Calculated properties

1. amorphous In-Zn oxide (In:Zn = 1:2), Zn atom (neighbours O at 1.95, 1.95 and 2.01 Å; H at 1.60 Å; nearest metal Zn at 2.67 Å; 1.6 Å from the defect) at an O vacancy holding one H (charge -1; as H on metal; the missing O was bonded to 4 Zn; nearest metals Zn at 1.7 Å, Zn at 1.7 Å, Zn at 1.9 Å, Zn at 2.3 Å and Zn at 3.2 Å): r2SCAN ΔSCF (remark: not checked against measurements; a learned potential made the glass; it may ionize in a larger cell; metals trap two of the electrons, and in HSE06 such forms are almost never as stable as charge +1; without the cell's charged background, about 0.2 eV higher per unit of positive charge) core-level Zn 2p binding-energy shift (relative to its element's mean in the defect-free film) 0.33 eV
2. amorphous In-Zn oxide (In:Zn = 1:3), metal atom (of those within 4 Å) whose 1s level changes most at an O vacancy (charge +2): HSE06 ΔSCF on r2SCAN geometries (remark: not checked against measurements; a learned potential made the glass; without the cell's charged background, about 0.2 eV higher per unit of positive charge; some sites include a lasting rearrangement of the glass) core-level Zn 2p binding-energy shift (relative to its element's mean in the defect-free film, mean over 31 sites where that is Zn) 0.55 eV, core-level Zn 2p binding-energy shift (relative to its element's mean in the defect-free film, lowest of 31 sites where that is Zn) 0.03 eV, core-level Zn 2p binding-energy shift (relative to its element's mean in the defect-free film, highest of 31 sites where that is Zn) 1.02 eV, core-level Zn 2p binding-energy shift (relative to its element's mean in the defect-free film, mean over the 18 sites where it's bonded to 3 O) 0.72 eV, core-level Zn 2p binding-energy shift (relative to its element's mean in the defect-free film, mean over the 13 sites where it's bonded to 4 O) 0.32 eV
3. amorphous In-Zn oxide (In:Zn = 1:5), Zn atom (neighbours O at 1.93, 1.98, 2.00 and 2.06 Å; nearest metal Zn at 2.76 Å), defect-free, quenched sample 5: r2SCAN ΔSCF (remark: not checked against measurements; a learned potential made the glass) core-level Zn 2p binding-energy shift (relative to its element's mean in the defect-free film) -0.07 eV